MoWS₃Te in P3m1, neutral Te vacancy defect, 24-atom simulation cell, with respect to the elemental phases / DFT (r2SCAN) (remark: doubtful: it includes the strain energy of another functional's geometry) / E_form 1.30 eV